Calculated properties

According to HISS, interstitial H near the interface of SiO2 on Ge(001) (1.0 Å into the amorphous SiO2 from interface 2, bonded to 1 O at charge +1, bonded to 1 Ge at charge -1) (remark: one site in one model; its rebonding leaves an atom further out short of a bond; the H stays a proton, with its electrons on the stack's own atoms; its depth differs with its charge; the same calculation in HSE06 missed its lab check) has an effective correlation energy U for defect charge q = 0 of -0.57 eV.

At the rev-vdW-DF2 level, an ordered monolayer of the phosphonic acid C11H25O4P (R-PO(OH)2 → RPO3H* + ½ H2, R = 11-hydroxyundecyl) on clean (100) facet of TiN (remark: this kind of calculation missed its lab check) shows a surface density that minimises the energy per adsorbed molecule (3.2, 3.74 and 4.48 compared) of 4.48 molecules/nm².

At the PBEsol level, the band of the antisymmetric Si-C stretch of CH3 bonded to Si (mixed with the rock of CH3 bonded to Si; 2 modes per cell) at the reacting site after the step O-H* + SiMe3Cl → O-SiMe3* + HCl on hydroxylated monoclinic HfO₂(-111) with terminal and bridging OH densities of 2.3 and 2.3 nm⁻² respectively (computational cell 1.3 nm² in area) (remark: such values missed their lab check in r2SCAN+rVV10; the product may have lower forms) shows an intensity-weighted band center in the harmonic approximation of 659 1/cm.

At the rev-vdW-DF2 level, an ordered monolayer of the silanetriol C12H28O3Si (O-H* + R-Si(OH)3 → O-Si(OH)2R* + H2O, R = dodecyl) on hydroxylated monoclinic ZrO2(-111), with 4.5 bridging OH per nm² (2.25 molecules per nm², 1 per cell) (remark: this kind of calculation missed its lab check; such changes were mostly too negative; the silanes aren't cross-linked; protons moved, so the layer isn't quite the equation's product; includes a rearrangement of the surface) shows a change in work function after coating, taken as the vacuum-level step with band bending neglected of -0.64 eV.

At the r2SCAN+rVV10 level, the reaction TiCl4 → TiCl3* + Cl* (dissociative adsorption) on uncovered β-Ga₂O₃(010) (slab model with a 1.37 nm² lateral cell) (remark: not checked against measurements) shows a reaction energy for the lowest-energy site found, from separated reactants to product of -4.51 eV.

According to rev-vdW-DF2, the (CH₃)₂NNH₂* → N(CH₃)₂* + NH₂* elementary step on iridium (111) with 3.1 acac ligands per square nanometre (1.61 nm² cell, acac: acetylacetonate) (remark: the layer has a lower arrangement that the search missed; the layer rearranges into a higher form than its reference, and a lower one may exist; the search may have missed a lower arrangement of the layer) has a TS bond distance of the cleaving N–N bond of 1.85 Å, a transition-state imaginary-mode wavenumber with immobile slab atoms, sign dropped of 312 1/cm, a net adsorbate charge at the transition state from Bader analysis of 0.01 e and a zero-point energy contribution to the forward activation barrier of -0.02 eV.

At the r2SCAN+rVV10 level, the etch step (*O)2Si(OH)2 + H2O(g) + H2O(g) → (*O)Si(OH)3 + *OH + H2O(g) (H2O breaking the Si-O back bond, with a second H2O as the proton's relay; once the site has reacted with 1 H2O) on amorphous SiO₂ with a free OH density of 1.4 nm⁻² (four-coordinate Si site, Si-O = 1.61/1.62/1.63/1.63 Å in the initial state, 1.63 Å bond dissociates, 1.45 nm² periodic cell) (remark: one patch of a glass that a learned potential made; one site of one small amorphous model; the surface is metastable, as it has a lower form) shows a dipole moment change Δμ_z per cell (z pointing out of the surface, after minus before the step, any volatile product removed) of -0.37 e Å.

At the rev-vdW-DF2 level, I-precovered Mo(110) (5.3 I per nm²) with adsorbed CH₃O (slab area 1.12 × 10⁻¹⁴ cm² per cell) (remark: the layer rearranges into a higher form than its reference, and a lower one may exist) shows a d_min(O–Mo), adsorbate O to surface Mo of 2.10 Å, an intramolecular C–H bond length of the adsorbed species of 1.10 Å and an intramolecular C–O bond length of the adsorbed species of 1.44 Å.

According to r²SCAN, an O atom (bonded to 3 In; 3.79 Å from the defect) at an O vacancy holding one H (charge -1; as H on metal; the missing O was bonded to 3 In; nearest metals In at 1.7 Å, In at 1.9 Å, In at 2.2 Å, In at 3.3 Å and In at 3.7 Å) in amorphous In2O3 (remark: such values missed their lab check; a learned potential made the glass; the structure isn't a minimum in HSE06; it may ionize in a larger cell; metals trap two of the electrons, and in HSE06 such forms are almost never as stable as charge +1) has a ¹⁷O quadrupolar coupling constant C_Q of 5.23 MHz and an electric field gradient asymmetry parameter of 0.35.

At the HSE06 level, a Ga atom (bonded to 3 N at 1.97 to 2.07 Å and 1 Ga at 2.65 Å; 1.9 Å from the defect's centre; 4.5 Å into the GaN from the interface) (the lower in binding energy of 2 such) at an N vacancy (charge -1; 3.4 Å into the GaN from the interface) in a stack of (1-100) GaN capped with SiO₂ (remark: one small model of the interface) shows a q_Ga (IAO, ground state) of 0.54 e.

According to DD-RSH-CAM, a Cr_Nb center in ζ-Nb₂O₅ (remark: a further charge may be stable; this method missed its lab check) has a lowest thermodynamically stable charge state of -2 e.

At the r²SCAN level, the Si_Hf–P_Si center in hafnon (HfSiO₄) (charge -1, C1 symmetry, atom: the defect's P, with 4 O as neighbours) shows an Einstein frequency along the stiffest axis (all other atoms fixed) of 832 1/cm, an Einstein wavenumber along the intermediate principal axis (all other atoms fixed) of 726 1/cm and an Einstein wavenumber along the softest principal axis (all other atoms fixed) of 673 1/cm.

At the HISS level, a Pt_Al center in sapphire (Al₂O₃) (overall spin moment 0 μB when the defect charge is +1, 1 μB when it is 0) (remark: such values missed their lab check) shows a lattice relaxation energy in charge state +1, starting from the relaxed structure of charge state 0 of 1.73 eV, a Huang-Rhys parameter for charge state +1, from the relaxed geometry of charge state 0 of 23, a 1D effective phonon energy ħΩ, charge +1, +1/0 CCD of 68 meV, a lattice relaxation energy in charge state 0, starting from the relaxed structure of charge state +1 of 1.80 eV, a Huang-Rhys parameter for charge state 0, from the relaxed geometry of charge state +1 of 27 and a 1D effective phonon energy ħΩ, charge 0, +1/0 CCD of 62 meV.

According to HSE06, an Irᵢ center in wurtzite GaN (charge +2, spin 1/2, about Cs symmetry, nucleus: Ga with 4 N at 1.89 to 2.12 Å and 1 Ir at 2.54 Å, 2.54 Å from the atom with the most spin) (remark: this charge is never the stable one; the isotropic part lacks core polarization) has an A_iso(⁶⁹Ga) of -53.3 MHz and a b(⁶⁹Ga) (axial hf term, A∥ = a + 2b) of 1.55 MHz.

At the r2SCAN+rVV10 level, an isolated Pb adatom on H-covered Si(111) (H bound 1:1 to the top-layer Si atoms) (remark: this method missed its lab check on barriers; the search for paths was incomplete; it has partly or wholly broken a bond of the surface; assumes that the spin changes freely along the path) shows a lowest-barrier direction's hop activation energy of 0.622 eV.

At the optB88-vdW//rev-vdW-DF2 level, the reaction Al(N(CH3)2)(Cp)* → Al(N(CH3)2)* + (Cp)* on Al/Ru-terminated RuAl(110) (remark: this method puts whole depositions too far uphill; an adsorbate's ring lies on the surface, and has nearly left its metal) shows an energy change of the surface reaction, each species adsorbed on its own of -0.08 eV.

According to r²SCAN, a Zn atom (with a share of the trapped electrons; neighbours O at 1.95 and 2.04 Å; H at 1.74 Å; nearest metal In at 2.57 Å; 1.15 Å from the defect) at an O vacancy holding one H (charge -1; as H on metal; the missing O was bonded to 1 In and 2 Zn; nearest metals Zn at 1.2 Å, In at 1.8 Å, Zn at 2.0 Å, Zn at 3.2 Å and Zn at 3.3 Å) in amorphous In-Ga-Zn oxide (In:Ga:Zn = 2:1:3) (remark: not checked against measurements; a learned potential made the glass; it may ionize in a larger cell; metals trap two of the electrons, and in HSE06 such forms are almost never as stable as charge +1; without the cell's charged background, about 0.2 eV higher per unit of positive charge; with the core hole its sign may differ) has a Zn 1s BE shift (initial state only) vs. mean Zn BE of the defect-free film of 1.08 eV and an initial-state Zn 1s core-level binding energy shift relative to the same atom in the defect-free structure of 1.19 eV.

According to rev-vdW-DF2, the reaction Ni(tmeda)Cl2* → Ni(CH3N(CH2)CH2CH2N(CH3)CH3)Cl2* + H* on Al-terminated Ni2Al3(10-11) (tmeda: tetramethylethylenediamine) (remark: this method missed its lab check; it probably has a faster way to split) has an activation barrier relative to the adsorbed reactant of 1.35 eV and a transition-state energy relative to the gas-phase reactant of -3.56 eV.

According to G0W0@ωB97X-D3(BJ)//ωB97X-D3(BJ), gaseous GeO(OH) (name: hydroxooxogermanium) (remark: not checked against measurements) has an electron binding energy of occupied level 13, numbered downward from the highest with degenerate levels taken together of 29.3 eV and an electron binding energy of occupied level 14, numbered downward from the highest with degenerate levels taken together of 31.6 eV.

According to RPBE//rev-vdW-DF2, AlH(CH₃)₂* → AlH(CH₃)* + CH₃* over CoAl(110) terminated by Al and Co, CO precoverage 6.6 nm⁻² (slab area 0.91 × 10⁻¹⁴ cm² per cell) (remark: the layer rearranges into a higher form than its reference, and a lower one may exist) has an activation barrier relative to the adsorbed reactant of 0.77 eV, a reverse activation energy relative to the separately adsorbed products of 0.97 eV and a transition-state energy relative to the gas-phase reactant of 0.11 eV.

At the transition-state theory on r2SCAN+rVV10 level, a single Co adatom on Ta(110) with 0.25 ML Pb substituted into the top layer (remark: not checked against measurements; the adatom is metastable, as it's lower once it enters or rearranges the surface; functionals disagree on its spin; the added element's arrangement is assumed) shows a per-path rate constant for hopping in the lowest-barrier direction at 25 °C of 1.2e-06 s⁻¹, a per-path rate constant for hopping in the lowest-barrier direction at 100 °C of 0.0065 s⁻¹, a per-path rate constant for hopping in the lowest-barrier direction at 250 °C of 110 s⁻¹ and a per-path rate constant for hopping in the lowest-barrier direction at 400 °C of 25000 s⁻¹.

According to r2SCAN on HSE06 geometries, the Sn_Ga–As_Ga center in cubic GaAs (charge 0, spin 1/2, about Cs symmetry, nucleus: As with 3 As at 2.51 Å, part of the defect and with the most spin) has an eQV_zz/h at the ⁷⁵As nucleus of -200 MHz and a Voronoi atomic spin population ρ of 0.353 electrons.

According to PBE0-D3(BJ)//ωB97X-D3(BJ), the Rh(CH₃)F₅···Ga(CH₃)₂F product complex formed by gas-phase ligand exchange between RhF₆ and Ga(CH₃)₃ (total spin 3/2) (remark: not checked against measurements) has a relative enthalpy at 298 K (vs. separated reactants) of -466.9 kJ mol⁻¹.

At the r2SCAN ΔSCF on r2SCAN+rVV10 geometries level, a Mo atom (in ClMoO2; bonded to 2 O and Cl, and to 2 O of the surface) of reacted MoO2Cl2 (split into ClMoO2 (on O and Y) and Cl (on Y)) on hydroxylated bixbyite Y₂O₃(111) surface with 3.1 bridging OH groups per nm² (areal coverage of 0.52 per square nanometer) (remark: not checked against measurements; other products may be lower; less sure for a transition metal in a compound) shows an initial-state effect on the Mo 3d5/2 XPS shift from Mo bound to 2 O and 2 Cl in the free MoO₂Cl₂ molecule of -1.88 eV.

At the r²SCAN level, the Sn_Zn–Si_Zn center in B4 ZnO (Cs-symmetric defect, net charge +2) shows an average distance between the defect Si atom and 4 neighboring O atoms of 1.654 Å and a net spin magnetic moment of 0 Bohr magnetons.

According to optB88-vdW//rev-vdW-DF2, HCOOH(a) → COOH(a) + H(a) on Ru(10-15) precovered with 1.2 2,3-dimethylbutadiene/nm² (1.69 nm² cell, dmbd: 2,3-dimethylbutadiene) (remark: the same calculation in rev-vdW-DF2 missed its lab check on clean surfaces' barriers) has a reverse activation energy relative to the separately adsorbed products of 1.06 eV.

According to r²SCAN, an O atom (bonded to 3 In at 2.01 to 2.15 Å) in In-Ga-Zn oxide (amorphous, 3:1:1 metal atomic ratio) (pristine structure from quench run 5) (remark: such values missed their lab check; a learned potential made the glass) has a ¹⁷O quadrupolar coupling constant C_Q of 4.62 MHz and an electric field gradient asymmetry parameter of 0.13.

At the r²SCAN level, an O atom (bonded to 1 In and 2 Ga; 2.96 Å from the defect) at an O vacancy holding two H (charge +2; as one H on metal and a hydroxyl; the missing O was bonded to 1 In and 2 Ga; nearest metals Ga at 1.9 Å, In at 1.9 Å, Ga at 3.1 Å, Ga at 3.2 Å and Ga at 3.6 Å) in In-Ga-Zn oxide (amorphous, 2:3:1 metal atomic ratio) (remark: not checked against measurements; a learned potential made the glass; includes a lasting rearrangement of the glass; without the cell's charged background, about 0.2 eV higher per unit of positive charge; with the core hole its sign may differ) shows an O 1s BE shift (initial state only) vs. mean O BE of the defect-free film of 0.13 eV and an initial-state O 1s core-level binding energy shift relative to the same atom in the defect-free structure of -0.15 eV.

According to PBEsol, a single Ti adatom on W(100) (remark: the same calculation in r2SCAN+rVV10 missed its lab check on barriers) has a lowest-barrier direction's hop activation energy of 1.127 eV and a hopping diffusion barrier E_hop along the next-easiest direction after the easiest of 1.197 eV.

According to binary-encounter-Bethe (BEB) theory on G0W0 levels//ωB97X-D3(BJ), gaseous Hf(iPr)(NMe2)3 (name: tris(dimethylamido)(isopropyl)hafnium) (remark: not checked against measurements) has a σ_max (total electron-impact ionization) of 41.3 Å² and an incident electron energy at maximum ionization cross section of 71 eV.

According to ωB97X-D3(BJ), SiF₄ + SiCl₃ → SiF₃ + SiCl₃F (abstraction, gas phase) has a molar reaction entropy Δ_rS at T = 298 K and p = 1 bar of 10.9 J/(mol K) and a zero-point energy difference (products minus reactants) of -1.4 kJ mol⁻¹.

According to r2SCAN with a full core hole, an O atom (neighbours In at 2.07 Å (which has 4 O), In at 2.14 Å (5 O), In at 2.17 Å (5 O); 2.42 Å from the defect) at an O vacancy (charge 0; the missing O was bonded to 4 In; nearest metals In at 1.8 Å, In at 2.0 Å, In at 2.4 Å, In at 2.7 Å and In at 3.9 Å) in amorphous In-Ga-Zn oxide (In:Ga:Zn = 10:1:1) (1 eV broadening, energy scale calibrated to ZnO's measured peak) (remark: such values missed their lab check; a learned potential made the glass) has an O K-edge XANES onset energy at σ = 0.25 Mb of 530.80 eV, an intensity-weighted mean energy of the O K-edge absorption (528–548 eV) of 538.01 eV, an oxygen K-edge absorption peak energy (1st of 4 peaks) of 532.6 eV, an O K-edge absorption peak energy (2nd of 4 peaks) of 536.8 eV, an oxygen K-edge NEXAFS peak position (3rd peak out of 4) of 538.2 eV and an oxygen K-edge absorption peak energy (4th of 4 peaks) of 539.9 eV.